In3GaAl4Sb8 in Pm, neutral Sb vacancy (site 1 of 8), 32-atom cell, from the pure elements by r2SCAN+D4 => formation energy 2.47 eV